Computed values

## atomic Al adsorbed on Al-terminated NiAl(100)
optB88-vdW//rev-vdW-DF2 results
remark: the same calculation in rev-vdW-DF2 missed its lab check
formation energy relative to the Al bulk phase: -0.61 eV

## interstitial H near the interface of amorphous SiO2 on monolayer MoS2, 0.4 Å into the monolayer MoS2 from interface 1, bonded to 1 O at charge +1, bonded to 1 S at charge -1, Fermi level at the VBM of monolayer MoS2, against H2 molecules
r²SCAN+rVV10 results
remark: one site in one model; not checked against measurements
ΔH<sub>f</sub> (q = 0): 1.53 eV
ΔH<sub>f</sub> (q = -1): 3.06 eV

## NH<sub>2</sub>NH* on CH<sub>2</sub>CHCH<sub>2</sub>-precovered Ir(111), 2.9 CH<sub>2</sub>CHCH<sub>2</sub> nm⁻², 1.03 nm² of surface per periodic cell
RPBE//rev-vdW-DF2 results
remark: the same calculation in rev-vdW-DF2 missed its lab check on clean surfaces; the layer rearranges into a higher form than its reference, and a lower one may exist
formation energy relative to NH<sub>3</sub>(g) and H<sub>2</sub>(g): 2.45 eV
change in adsorption energy relative to the clean surface (positive = weaker binding): 1.04 eV

## interstitial O near the orthorhombic Hf<sub>0.5</sub>Zr<sub>0.5</sub>O<sub>2</sub>(100)/amorphous SiO<sub>2</sub> interface, 5.6 Å into the orthorhombic Hf0.5Zr0.5O2 from interface 2, bonded to 2 Hf + 1 O at charge 0, bonded to 2 Hf + 1 Zr at charge -2, Fermi level at the VBM of orthorhombic Hf0.5Zr0.5O2, against O2 molecules
DFT (r2SCAN) results
remark: one site in one model; not checked against measurements
ΔH<sub>f</sub> (q = 0): 1.40 eV
ΔH<sub>f</sub> (q = -1): 3.27 eV
ΔH<sub>f</sub> (q = -2): 4.39 eV

## O_i point defect near the interface of a-ZrO<sub>2</sub> on a-Al<sub>2</sub>O<sub>3</sub>, 1.2 Å into the amorphous Al2O3 from interface 2, bonded to 1 Al + 1 O + 1 Zr at charge 0, bonded to 2 Al + 1 Zr at charge -2, Fermi level at the VBM of amorphous ZrO2, against O2 molecules
HISS results
remark: one site in one model; the defect moves or rebonds away from this site; not converged with the cell's size; its depth differs with its charge; not checked against measurements
ΔH<sub>f</sub> (q = -2): 5.89 eV

## interstitial H near the Al<sub>2</sub>SiO<sub>5</sub>/GaN(0001) interface, GaN(000-1) N-face/amorphous Al<sub>2</sub>SiO<sub>5</sub>, interface 2, 3.3 Å into the Al<sub>2</sub>SiO<sub>5</sub>, bonds to 1 O (q = +1), to 2 Al (q = -1), E<sub>F</sub> at E<sub>V</sub> of GaN, chemical potential from H<sub>2</sub> molecules
hybrid DFT (HSE06) results
remark: one site in one model; includes a wider rearrangement of the stack; not converged with the cell's size; not checked against measurements
ΔH<sub>f</sub> (q = -1): 3.30 eV

## Ru(Me-amd) adsorbed on Ru(10-15) precovered with 13.3 O per nm², 1.35 nm² cell, Me-amd: N,N'-dimethylacetamidinate
optB88-vdW//rev-vdW-DF2 results
remark: the same calculation in rev-vdW-DF2 missed its lab check on clean surfaces; the layer rearranges into a higher form than its reference, and a lower one may exist; the search may have missed a lower arrangement of the layer
E<sub>f</sub> (vs. Ru(s), CH<sub>4</sub>(g), NH<sub>3</sub>(g), H<sub>2</sub>(g)): 3.99 eV

## interstitial H near the orthorhombic Hf<sub>0.5</sub>Zr<sub>0.5</sub>O<sub>2</sub>(100)/amorphous Al<sub>2</sub>O<sub>3</sub> interface, 3.5 Å into the amorphous Al2O3 from interface 1, bonded to 1 O at charge +1, bonded to 2 Al at charge -1, Fermi level at the VBM of orthorhombic Hf0.5Zr0.5O2, against H2 molecules
HISS results
remark: one site in one model; not checked against measurements
ΔH<sub>f</sub> (q = 0): 2.61 eV
ΔH<sub>f</sub> (q = -1): 5.72 eV

## Si on Hf's site near the interface of amorphous HfO2 on amorphous In3GaZn2O8, 1.5 Å into the amorphous HfO2 from interface 1, at a site bonded to 6 O, Fermi level at the VBM of amorphous In3GaZn2O8, against Si and hcp Hf
HISS results
remark: one site in one model; a hybrid's energy for a metal is a doubtful reference; not checked against measurements
ΔH<sub>f</sub> (q = 0): 3.99 eV

## SiH3 adsorbed on Si-terminated NiSi2(111) precovered with 5.2 CH2CHCH2 per nm², 1.15 nm² cell
r²SCAN+rVV10//rev-vdW-DF2 results
remark: the same calculation in rev-vdW-DF2 missed its lab check on clean surfaces; the surface itself rearranges; the layer has a lower arrangement that the search missed; the search may have missed a lower arrangement of the layer
formation energy relative to SiH<sub>4</sub>(g) and H<sub>2</sub>(g): -0.37 eV
change in adsorption energy relative to the clean surface (positive = weaker binding): 0.39 eV

## interstitial H near the interface of SiO2 on relaxed Si0.75Ge0.25(001), 0.2 Å into the Si0.75Ge0.25 from interface 1, bonded to 2 Si at charge +1, bonded to 1 Si at charge -1, Fermi level at the VBM of Si0.75Ge0.25, against H2 molecules
DFT (r2SCAN) results
remark: one site in one model; its depth differs with its charge; not checked against measurements
ΔH<sub>f</sub> (q = -1): 1.69 eV

## Al vacancy near the interface of Si<sub>3</sub>N<sub>4</sub> on the polar faces of Al<sub>0.25</sub>Ga<sub>0.75</sub>N, 3.2 Å into the Al0.25Ga0.75N from interface 1, the metal face, (0001), of Al0.25Ga0.75N against Si3N4, at a site bonded to 4 N, Fermi level at the VBM of Al0.25Ga0.75N, against fcc Al
hybrid DFT (HSE06) results
remark: one site in one model; a hybrid's energy for a metal is a doubtful reference; not checked against measurements
ΔH<sub>f</sub> (q = 0): 9.35 eV

## Al-site Hf near the a-HfO<sub>2</sub>/a-Al<sub>2</sub>O<sub>3</sub> interface, 5.1 Å into the amorphous Al2O3 from interface 1, at a site bonded to 5 O, Fermi level at the VBM of amorphous HfO2, against hcp Hf and fcc Al
DFT (r2SCAN) results
remark: one site in one model; not checked against measurements
ΔH<sub>f</sub> (q = +1): -3.62 eV

## substitutional Ti at the Si site near the interface between SiO<sub>2</sub> and the polar faces of 4H-SiC, 1.3 Å into the 4H-SiC from interface 2, the C face, (000-1), of 4H-SiC against SiO2, at a site bonded to 4 C, Fermi level at the VBM of 4H-SiC, against hcp Ti and Si
HISS results
remark: one site in one model; includes a wider rearrangement of the stack; its depth differs with its charge; a hybrid's energy for a metal is a doubtful reference; not checked against measurements
ΔH<sub>f</sub> (q = -2): 7.23 eV

## CH<sub>2</sub> adsorbed on the Rh(111) surface with 1.9 preadsorbed acetylacetonate ligands per nm², 1.57 nm² cell, acac: acetylacetonate
r²SCAN+rVV10//rev-vdW-DF2 results
remark: the same calculation in rev-vdW-DF2 missed its lab check on clean surfaces; the slab's lower magnetic state isn't used
formation energy relative to CH<sub>4</sub>(g) and H<sub>2</sub>(g): 0.74 eV

## oxygen interstitial defect in a-Ga-Zn-O, Ga/Zn = 1/2, where the defect of charge 0 is a peroxide species, first O coordinated to Ga at 1.86 Å and Zn at 2.09 Å, second to Zn at 1.91 and 2.12 Å, E<sub>F</sub> at the bottom of the conduction band, with respect to 1/2 O<sub>2</sub>
DD-PBE0 results
remark: a learned potential made the glass; not checked against measurements, and a related check on crystals missed; a single hole may be bound too weakly; one site in one model; includes a lasting rearrangement of the glass; a lower form of another sort isn't counted
charged-state formation energy (q = -1): -0.29 eV

## SiCl<sub>2</sub>SiCl<sub>3</sub> on Si-terminated Mo<sub>5</sub>Si<sub>3</sub>(110)
optB88-vdW//rev-vdW-DF2 results
remark: the same calculation in rev-vdW-DF2 missed its lab check
formation energy E<sub>f</sub> with respect to gaseous HCl, SiH<sub>4</sub> and H<sub>2</sub>: -5.87 eV

## CH3CNHCH3 adsorbed on Co/Si-terminated CoSi2(110)
r²SCAN+rVV10//rev-vdW-DF2 results
remark: the same calculation in rev-vdW-DF2 missed its lab check
formation energy E<sub>f</sub> with respect to gaseous CH<sub>4</sub>, NH<sub>3</sub> and H<sub>2</sub>: 2.39 eV

## hydrogen interstitial defect in a-In-Al-O, In/Al = 2/1, mean over sites, E<sub>F</sub> = E<sub>c</sub>, versus ½H<sub>2</sub>
DFT (r2SCAN) results
remark: a learned potential made the glass; not checked against measurements; some of its traps are shallow in r2SCAN, and may ionise in a larger cell
charged-state formation energy (q = -1): 0.65 eV

## Cl_i point defect near the interface of a-Al<sub>2</sub>O<sub>3</sub> on a-InGaZnO<sub>4</sub>, 0.9 Å into the amorphous InGaZnO4 from interface 1, bonded to 1 Ga + 1 Zn at charge +1, bonded to 1 Ga + 1 Zn at charge -1, Fermi level at the VBM of amorphous InGaZnO4, against Cl2 molecules
DFT (r2SCAN) results
remark: one site in one model; includes a wider rearrangement of the stack; the defect moves or rebonds away from this site; not converged with the cell's size; not checked against measurements
ΔH<sub>f</sub> (q = -1): 0.35 eV

## adsorbed SiCl on the Si-terminated (110) surface of Mo<sub>3</sub>Si at a preadsorbed Si coverage of 14.8 atoms nm⁻², 1.35 nm² of surface per periodic cell
rev-vdW-DF2 results
remark: this method missed its lab check on clean surfaces; the layer has a lower arrangement that the search missed
formation energy E<sub>f</sub> with respect to gaseous SiH<sub>4</sub>, HCl and H<sub>2</sub>: -0.92 eV

## N on Si's site near the interface of SiO2 on Si(001), 1.5 Å into the Si from interface 2, at a site bonded to 2 O + 2 Si, Fermi level at the VBM of Si, against N2 molecules and Si
HISS results
remark: one site in one model; not checked against measurements
ΔH<sub>f</sub> (q = -2): 7.55 eV

## cyclo[CH(SiI)CHCHCHCH]* on Si-terminated HfSi(210) (b < c < a setting)
r²SCAN+rVV10//rev-vdW-DF2 results
remark: the same calculation in rev-vdW-DF2 missed its lab check; some starts fell apart, so it may be short-lived
formation energy ΔE<sub>f</sub> with respect to gaseous HI, SiH<sub>4</sub>, CH<sub>4</sub> and H<sub>2</sub>: 3.89 eV

## SiCl<sub>3</sub>/Ti<sub>5</sub>Si<sub>3</sub>(0001) with mixed Si/Ti termination
rev-vdW-DF2 results
remark: this method missed its lab check; the program warned about an electronic state
formation energy E<sub>f</sub> with respect to gaseous HCl, SiH<sub>4</sub> and H<sub>2</sub>: -5.14 eV